Computed values

Formula; Symmetry; Case; Theory; Result
rhombohedral Au1 Ir1 Mg4 Rh2; R-3m; -; SevenNet-0 (machine-learned potential); lowest optical phonon at the zone centre (negative if imaginary) 54.48 cm⁻¹
tetragonal Bi1 Ti7; I4/mmm; -; MACE-MPA-0 (machine-learned potential); lowest optical phonon at the zone centre (negative if imaginary) 89.64 cm⁻¹
trigonal cadmium hexafluorozirconate (CdZrF6); P-31c; -; SevenNet-l3i5 (machine-learned potential); lowest optical phonon at the zone centre (negative if imaginary) 54.79 cm⁻¹
Cs2SnF6; Fm-3m; on the lattice of Cs2GeF6; GGA-PBEsol; "lowest optical phonon at the zone centre (negative if imaginary) 64.38 cm⁻¹; mean electronic relative permittivity 2.218; long-wavelength refractive index (mean over directions) 1.489; birefringence (extraordinary less ordinary index) 0.000"